1. monoclinic ZrO2 (P21/c), Sc on Zr's site next to Sc on Zr's site, in its lowest form at each charge: DD-r2SCAN (remark: the pair may not be bound; not checked against measurements) relaxation volume of the defect with charge -2, electron chemical potential at the VBM 1.8 Å³, relaxation volume in charge state -2 with the Fermi level at the conduction band minimum 1.2 Å³, strain derivative of the defect formation energy, dE_f/dε, for biaxial tension in the (001) plane, q = -2, E_F at the VBM -59 meV/%, strain sensitivity of the charged-state formation energy at the VBM, q = -2, uniaxial tensile stress along [100], signed per unit tensile strain -86 meV/%
2. alpha-quartz SiO2 (P3221), C on O's site next to interstitial Li, in its lowest form at each charge: DD-r2SCAN (remark: not checked against measurements) Ω_rel at q = 0 11.7 Å³
3. BN (F-43m), interstitial Cr, in the lowest form on its migration path: r2SCAN (remark: not checked against measurements) Ω_rel at q = 0 17.2 Å³
4. rhombohedral LaAlO₃, Cr atom occupying an Al lattice site (CrAl), lowest-energy structure taken separately for each charge: r2SCAN (remark: rough, as the host's stress is far from linear; not checked against measurements) relaxation volume of the defect with charge +2, electron chemical potential at the VBM 1.7 Å³, relaxation volume in charge state +2 with the Fermi level at the conduction band minimum -0.2 Å³
5. 4H-SiC, Mg atom occupying a Si lattice site neighboring a Be atom occupying a Si lattice site (MgSi–BeSi), lowest-energy structure taken separately for each charge: HSEsol (remark: the spin is unsure; not checked against measurements) relaxation volume of the defect with charge -2, electron chemical potential at the VBM 5.2 Å³, relaxation volume in charge state -2 with the Fermi level at the conduction band minimum 4.5 Å³, strain derivative of the defect formation energy, dE_f/dε, for biaxial tension in the (001) plane, q = -2, E_F at the VBM 4 meV/%, lowest slope of formation energy vs. tensile strain among defect orientations, uniaxial stress along [100], charge -2, Fermi level at the valence band maximum -78 meV/%, upper limit over orientations of the formation energy vs. tensile strain slope, uniaxial stress along [100], charge -2, Fermi energy at the valence band edge 139 meV/%
6. baddeleyite-type HfO₂, Y atom occupying a Hf lattice site neighboring a W atom occupying a Hf lattice site (YHf–WHf), lowest-energy structure taken separately for each charge: HSE06 (remark: not checked against measurements) relaxation volume of the defect with charge -1, electron chemical potential at the VBM 4.3 Å³, relaxation volume in charge state -1 with the Fermi level at the conduction band minimum 4.2 Å³
7. diamond-cubic Ge, substitutional Sb impurity neighboring a substitutional N impurity (SbGe–NGe), lowest-energy structure taken separately for each charge: r2SCAN Ω_rel at q = 0 -10.0 Å³, slope of the defect formation energy versus biaxial strain in the (001) plane (tensile positive) for charge state 0 59 meV/%, rate of change of the formation energy with uniaxial-stress tensile strain along [110], q = 0, lowest value over orientations -34 meV/%, rate of change of the formation energy with uniaxial-stress tensile strain along [110], q = 0, highest value over orientations 92 meV/%
8. wurtzite GaN, P atom occupying a N lattice site neighboring an As atom occupying a N lattice site (PN–AsN), lowest-energy structure taken separately for each charge: HSE06 (remark: not checked against measurements) relaxation volume of the defect with charge +1, electron chemical potential at the VBM 30.7 Å³, relaxation volume in charge state +1 with the Fermi level at the conduction band minimum 36.8 Å³, strain derivative of the defect formation energy, dE_f/dε, for biaxial tension in the (001) plane, q = +1, E_F at the VBM -514 meV/%, lowest slope of formation energy vs. tensile strain among defect orientations, uniaxial stress along [100], charge +1, Fermi level at the valence band maximum -219 meV/%, upper limit over orientations of the formation energy vs. tensile strain slope, uniaxial stress along [100], charge +1, Fermi energy at the valence band edge -88 meV/%
9. cubic diamond (C), substitutional Be impurity neighboring a substitutional B impurity (BeC–BC), lowest-energy structure taken separately for each charge: HSE06 Ω_rel at q = 0 6.1 Å³, lowest (most negative or least positive) strain derivative of the formation energy among defect orientations, (001) biaxial tension, q = 0 -356 meV/%, maximum dE_f/dε over defect orientations for biaxial tensile strain in the (001) plane, charge state 0 -292 meV/%, rate of change of the formation energy with uniaxial-stress tensile strain along [110], q = 0, lowest value over orientations -250 meV/%, rate of change of the formation energy with uniaxial-stress tensile strain along [110], q = 0, highest value over orientations -102 meV/%
10. wurtzite ZnO, Zn vacancy neighboring a Be atom occupying a Zn lattice site (VZn–BeZn), ground-state configuration along the migration path: r2SCAN (remark: a rival form or path lies close; not checked against measurements) relaxation volume of the defect with charge -2, electron chemical potential at the VBM -12.2 Å³, relaxation volume in charge state -2 with the Fermi level at the conduction band minimum -15.5 Å³
11. tetragonal TiAl (P4/mmm), Ar in an interstitial position (Arᵢ), most favorable site, Ar coordination: 1 Al + 4 Ti, host Al off-lattice: r2SCAN (remark: run without spin, though r2SCAN would give the crystal moments; rough, from a coarse k-mesh) relaxation volume ΔV_rel 24.8 Å³
12. monoclinic Ga₂O₃, S atom occupying an O lattice site neighboring a N atom occupying an O lattice site (SO–NO), lowest-energy structure taken separately for each charge: HSE06 (remark: not checked against measurements) relaxation volume of the defect with charge -1, electron chemical potential at the VBM 14.1 Å³, relaxation volume in charge state -1 with the Fermi level at the conduction band minimum 6.7 Å³, strain derivative of the defect formation energy, dE_f/dε, for biaxial tension in the (001) plane, q = -1, E_F at the VBM -161 meV/%, strain sensitivity of the charged-state formation energy at the VBM, q = -1, uniaxial tensile stress along [100], signed per unit tensile strain -26 meV/%
13. rutile GeO₂, Si atom occupying a Ge lattice site neighboring a Ga atom occupying a Ge lattice site (SiGe–GaGe), lowest-energy structure taken separately for each charge: HSE06 (remark: not checked against measurements) relaxation volume of the defect with charge +1, electron chemical potential at the VBM 0.8 Å³, relaxation volume in charge state +1 with the Fermi level at the conduction band minimum 9.3 Å³
14. zinc-blende InP (F-43m), Sn atom occupying an In lattice site (SnIn), lowest-energy structure taken separately for each charge: r2SCAN relaxation volume of the defect with charge +1, electron chemical potential at the VBM 1.9 Å³, relaxation volume in charge state +1 with the Fermi level at the conduction band minimum 15.6 Å³, strain derivative of the defect formation energy, dE_f/dε, for biaxial tension in the (001) plane, q = +1, E_F at the VBM -7 meV/%, strain sensitivity of the charged-state formation energy at the VBM, q = +1, uniaxial tensile stress along [110], signed per unit tensile strain -4 meV/%
15. zinc-blende GaAs, Ga vacancy neighboring a Hf atom occupying a Ga lattice site (VGa–HfGa), ground-state configuration along the migration path: r2SCAN (remark: a rival form or path lies close; this method missed its lab check) relaxation volume of the defect with charge -2, electron chemical potential at the VBM -3.1 Å³, relaxation volume in charge state -2 with the Fermi level at the conduction band minimum -38.5 Å³
16. diamond cubic Si, Cr in an interstitial position neighboring a substitutional Ga impurity (Crᵢ–Ga_{Si}), lowest-energy structure taken separately for each charge: DD-r2SCAN Ω_rel at q = 0 10.3 Å³, slope of the defect formation energy versus biaxial strain in the (001) plane (tensile positive) for charge state 0 -80 meV/%, rate of change of the formation energy with uniaxial-stress tensile strain along [110], q = 0, lowest value over orientations -40 meV/%, rate of change of the formation energy with uniaxial-stress tensile strain along [110], q = 0, highest value over orientations -35 meV/%
17. hexagonal close-packed Ti, single vacancy neighboring a substitutional Pt impurity (VTi–PtTi), ground-state configuration along the migration path: RPBE (remark: a rival form or path lies close; the same calculation in PBEsol missed its lab check) relaxation volume ΔV_rel -11.7 Å³
18. zircon-type ZrSiO₄, Ge in an interstitial position (Geᵢ), ground-state configuration along the migration path: PBEsol (remark: depends on the cell's size; a rival form or path lies close; not checked against measurements) relaxation volume of the defect with charge +4, electron chemical potential at the VBM 15.7 Å³, relaxation volume in charge state +4 with the Fermi level at the conduction band minimum 32.2 Å³
19. zinc-blende GaP (F-43m), Si atom occupying a P lattice site (SiP), lowest-energy structure taken separately for each charge: DD-r2SCAN (remark: not checked against measurements) relaxation volume of the defect with charge -1, electron chemical potential at the VBM 3.9 Å³, relaxation volume in charge state -1 with the Fermi level at the conduction band minimum 6.8 Å³, strain derivative of the defect formation energy, dE_f/dε, for biaxial tension in the (001) plane, q = -1, E_F at the VBM -25 meV/%, strain sensitivity of the charged-state formation energy at the VBM, q = -1, uniaxial tensile stress along [110], signed per unit tensile strain -12 meV/%
20. ZrSi2 (Cmcm), added P atom, having taken the site of one Si, which it pushed off: r2SCAN (remark: a host atom left its site as it relaxed) relaxation volume in a 216-site supercell 15.7 Å³, d_min(defect–Si) 2.35 angstrom, Q_Bader(P), defect atom -1.33 e
21. cubic OsSi (Pm-3m), defect formed when N substituted on the Os site rearranges: r2SCAN (remark: a host atom left its site as it relaxed; another form has nearly the same energy) relaxation volume in a 216-site supercell 0.8 Å³, d_min(defect–Si) 1.83 angstrom, N distance from the center of its starting site 1.05 angstrom, Q_Bader(N), defect atom -2.10 e
22. HfZrO4 (Pc), Sr on Hf's site next to Y on Hf's site, an ordered alloy, in its lowest form at each charge: r2SCAN (remark: not checked against measurements) relaxation volume of the defect with charge -1, electron chemical potential at the VBM 20.9 Å³, relaxation volume in charge state -1 with the Fermi level at the conduction band minimum 18.8 Å³, strain derivative of the defect formation energy, dE_f/dε, for biaxial tension in the (001) plane, q = -1, E_F at the VBM -317 meV/%, strain sensitivity of the charged-state formation energy at the VBM, q = -1, uniaxial tensile stress along [100], signed per unit tensile strain -106 meV/%
23. rutile SnO₂, Pt atom occupying a Sn lattice site (PtSn), lowest-energy structure taken separately for each charge: r2SCAN (remark: not checked against measurements) Ω_rel at q = 0 -3.4 Å³, slope of the defect formation energy versus biaxial strain in the (001) plane (tensile positive) for charge state 0 67 meV/%, strain derivative of the defect formation energy under uniaxial tension along [100], charge state 0 13 meV/%
24. cubic Y₂O₃, O vacancy neighboring a Hf atom occupying an Y lattice site (VO–HfY), lowest-energy structure taken separately for each charge: DD-r2SCAN (remark: not checked against measurements) relaxation volume of the defect with charge +1, electron chemical potential at the VBM -6.5 Å³, relaxation volume in charge state +1 with the Fermi level at the conduction band minimum -1.8 Å³, minimum dE_f/dε over defect orientations for biaxial tensile strain in the (001) plane, q = +1, E_F at the VBM 57 meV/%, (dE_f/dε_∥)_max over orientations, (001) biaxial strain, tension positive, q = +1, E_F = E_VBM 69 meV/%, lowest slope of formation energy vs. tensile strain among defect orientations, uniaxial stress along [110], charge +1, Fermi level at the valence band maximum 1 meV/%, upper limit over orientations of the formation energy vs. tensile strain slope, uniaxial stress along [110], charge +1, Fermi energy at the valence band edge 45 meV/%
25. rock-salt TaC (Fm-3m), Ag atom occupying a Ta lattice site (AgTa): RPBE (remark: not checked against measurements) relaxation volume ΔV_rel 3.9 Å³, slope of the defect formation energy versus biaxial strain in the (001) plane (tensile positive) -123 meV/%, formation energy change per unit tensile strain under [100] uniaxial stress -52 meV/%
26. alpha-Al2O3 (R-3c), C on O's site next to Ga on Al's site, in its lowest form at each charge: r2SCAN (remark: not checked against measurements) relaxation volume of the defect with charge -1, electron chemical potential at the VBM 9.6 Å³, relaxation volume in charge state -1 with the Fermi level at the conduction band minimum 1.6 Å³
27. hexagonal Al₃Y (P6₃/mmc), Y vacancy neighboring N in an interstitial position (V_{Y}–Nᵢ), in a hole beside the vacant site: r2SCAN relaxation volume in a 288-site supercell -9.8 Å³, d_min(defect–Al) 1.94 angstrom, distance from the N defect atom to the center of the vacant site 3.57 angstrom, Q_Bader(N), defect atom -2.40 e
28. wurtzite AlN (P63mc), Mg on Al's site next to S on N's site, in its lowest form at each charge: HSE06 (remark: not checked against measurements) Ω_rel at q = 0 16.0 Å³, slope of the defect formation energy versus biaxial strain in the (001) plane (tensile positive) for charge state 0 -361 meV/%, strain derivative of the defect formation energy under uniaxial tension along [100], charge state 0 -128 meV/%
29. ferrite (Fe), substitutional Ir impurity (IrFe): RPBE (remark: this method missed its lab check) relaxation volume ΔV_rel 6.9 Å³, slope of the defect formation energy versus biaxial strain in the (110) plane (tensile positive) -84 meV/%, formation energy change per unit tensile strain under [100] uniaxial stress -22 meV/%
30. zircon-type HfSiO₄, H in an interstitial position neighboring a N atom occupying an O lattice site (Hᵢ–N_{O}), lowest-energy structure taken separately for each charge: r2SCAN (remark: not checked against measurements) Ω_rel at q = 0 3.1 Å³, slope of the defect formation energy versus biaxial strain in the (001) plane (tensile positive) for charge state 0 -65 meV/%, rate of change of the formation energy with uniaxial-stress tensile strain along [100], q = 0, lowest value over orientations -51 meV/%, rate of change of the formation energy with uniaxial-stress tensile strain along [100], q = 0, highest value over orientations -11 meV/%
31. TaB2 (P6/mmm), interstitial O, most stable site, O next to 2 B: r2SCAN (remark: the real crystal is probably full of vacancies, unlike this ideal one; rough, from a coarse k-mesh) relaxation volume ΔV_rel 13.0 Å³
32. TiSi (Pnma), Br trapped at a vacancy of Si, Br next to 5 Ti and 2 Si: r2SCAN (remark: rough, from a coarse k-mesh) relaxation volume ΔV_rel 10.1 Å³